DFT results

AlBO₄Zn in I4̄, -0.8% equibiaxial strain in (001) by DFT (r2SCAN) => strain normal to the (001) plane 1.052 %
Si5C in I-4m2, +0.75% biaxial strain in the (001) plane by DFT (r2SCAN) => strain normal to the (001) plane -0.513 %